{"compound": "interstitial F at the NiSi₀.₅Ge₀.₅(101̄)/Si₀.₅Ge₀.₅(111) interface", "system": "incorporated dose: 1.88x10^14 at/cm2", "method": "r2SCAN", "remark": "another sort of site lies lower; a lone dopant may differ; an idealized interface; this method failed its lab check", "bulk-to-interface segregation energy ΔE_seg (Si₀.₅Ge₀.₅ bulk reference) [eV]": -1.46, "bulk-to-interface segregation energy ΔE_seg (NiSi₀.₅Ge₀.₅ bulk reference) [eV]": -2.56, "impurity transfer energy from bulk Si₀.₅Ge₀.₅ to bulk NiSi₀.₅Ge₀.₅ [eV]": 1.10}
{"compound": "PdSn4 on Si(110)", "method": "r2SCAN", "interface energy per unit area [J/m²]": 0.60}
{"compound": "CdZnTe₂(112) [P4̄m2] [zincblende (110)] on CdSe(110) [F4̄3m], lattice match 2", "method": "r2SCAN+rVV10 with HSE06 band edges", "remark": "not checked against measurements", "valence band offset E_v(film) − E_v(substrate) [eV]": 0.85, "conduction band offset E_c(film) − E_c(substrate) [eV]": 0.99}
{"compound": "Ni(111) on NaCl(110) (rock salt structure)", "method": "r2SCAN+rVV10", "interfacial separation [Å]": 2.46}
{"compound": "Th₂N₂Te(101) [I4/mmm] on SnO₂(110) [P4₂/mnm]", "method": "r2SCAN+rVV10", "interfacial work of separation [J/m²]": 1.33, "shortest nearest-neighbour distance across the interface [Å]": 2.05, "interfacial dipole [eV]": -2.46}
{"compound": "Cd₀.₃₁₂₅Mg₀.₆₈₇₅S₀.₉₃₇₅Se₀.₀₆₂₅/ZnSe₀.₇₅S₀.₂₅, (110) orientation, at the in-plane lattice constant of GaAs", "method": "HSE06+SOC", "conduction band offset E_c(second layer) − E_c(first layer) [eV]": -0.107, "valence band offset E_v(first layer) − E_v(second layer) [eV]": -0.966, "calculated E_g(first layer) [eV]": 3.441, "calculated E_g(second layer) [eV]": 2.367}
{"compound": "I-42d CuBSe2(101) on Pnma Ca2GeO4(010)", "method": "r2SCAN+rVV10 with HSE06 band edges", "valence band offset E_v(film) − E_v(substrate) [eV]": 2.60, "conduction band offset E_c(film) − E_c(substrate) [eV]": -0.51}
{"compound": "vertical HfSeS/MoTeSe heterostructure of monolayers", "method": "HSE06 with r2SCAN's spin-orbit shift", "calculated E_g(bottom layer) [eV]": 1.592, "calculated E_g(top layer) [eV]": 1.411}
{"compound": "crystalline NbN deposited on amorphous HfO₂", "method": "r2SCAN", "remark": "a learned potential made the glass; this method failed its lab check", "effective metal work function [eV]": 3.631}
{"compound": "CoGa₃(100) [P4₂/mnm] on YSi₂(001) [I4₁/amd]", "method": "r2SCAN+rVV10", "interfacial work of separation [J/m²]": 2.54, "shortest nearest-neighbour distance across the interface [Å]": 2.22, "contact potential difference Φ(film) − Φ(substrate) [eV]": -0.31}
{"compound": "vertical antimonene/MoS₂ heterostructure of monolayers", "method": "r2SCAN+rVV10 with HSE06 band edges", "remark": "this method failed a lab check: barrier for holes", "valence band offset E_v(bottom layer) − E_v(top layer) [eV]": -1.299}
{"compound": "In2Se3-oct on SiH", "method": "r2SCAN+rVV10", "remark": "unreliable, as it has next to no gap", "E_b [meV/Å²]": 8.30, "interlayer spacing [Å]": 2.716, "interfacial dipole [eV]": 0.205}
{"compound": "In(101) on B-ended AlB2(0001) (aluminium diboride structure)", "method": "r2SCAN+rVV10", "interfacial work of separation [J/m²]": 1.42, "work of adhesion W_ad (at most 2γ_metal) [J/m²]": 1.03, "wetting angle [degrees]": 0, "interfacial separation [Å]": 2.36}
{"compound": "Ir(001)/Si-ended La₂SiO₅(010)", "method": "r2SCAN+rVV10 with HSE06 band edges", "Schottky barrier height for electrons [eV]": 2.89}
{"compound": "Pnnm Ti2Se(010) on P63mc InN(10-10)", "method": "r2SCAN+rVV10", "remark": "this method failed a lab check: work of separation", "interfacial work of separation [J/m²]": 3.68}
{"compound": "TaSi₂/Si(111) contact, with interfacial Zn", "method": "r2SCAN with HSE06 band edges", "remark": "this method failed its lab check", "Schottky barrier height for electrons [eV]": 0.60, "Schottky barrier height for holes [eV]": 0.52}
{"compound": "Pd(111)/Ta-ended Ta₂N(101̄1)", "method": "r2SCAN+rVV10", "interfacial separation [Å]": 1.54}
{"compound": "LaZn/c-BN(001) contact", "method": "r2SCAN with HSE06 band edges", "remark": "this method failed its lab check", "Schottky barrier height for electrons [eV]": 3.89, "Schottky barrier height for holes [eV]": 1.89}
{"compound": "HfW₂(100) [Fd3̄m]/MgS(100) [Fm3̄m]", "method": "r2SCAN+rVV10 with HSE06 band edges", "remark": "this method failed a lab check: a barrier's change between two metals on one substrate", "Schottky barrier height for electrons [eV]": 0.99, "Schottky barrier height for holes [eV]": 2.85}
{"compound": "ScNi₂/AlAs(001) contact", "method": "r2SCAN", "interface energy per unit area [J/m²]": 0.40}
{"compound": "RhIn/Ga₂AsP(001) contact", "method": "r2SCAN with HSE06 band edges", "remark": "this method failed its lab check", "Schottky barrier height for electrons [eV]": 1.21, "Schottky barrier height for holes [eV]": 0.60}
{"compound": "In₄Te₃(010) [Pnnm] on HgCdTe₂(100) [P4̄m2] [zincblende (110)]", "method": "r2SCAN+rVV10", "interfacial work of separation [J/m²]": 0.32, "shortest nearest-neighbour distance across the interface [Å]": 2.95, "interfacial dipole [eV]": -0.25}
{"compound": "Sb(0001) on SrF2(111) (fluorite structure)", "method": "r2SCAN+rVV10", "remark": "this method failed a lab check: a work of adhesion's change between two substrates", "interfacial work of separation [J/m²]": 0.21, "work of adhesion W_ad (at most 2γ_metal) [J/m²]": 0.21, "wetting angle [degrees]": 108}
{"compound": "Ti₉Se₂(010) [Pbam] on Ni₃Si(100) [Pm3̄m]", "method": "r2SCAN+rVV10", "interfacial work of separation [J/m²]": 4.00, "shortest nearest-neighbour distance across the interface [Å]": 2.34, "contact potential difference Φ(film) − Φ(substrate) [eV]": -1.01}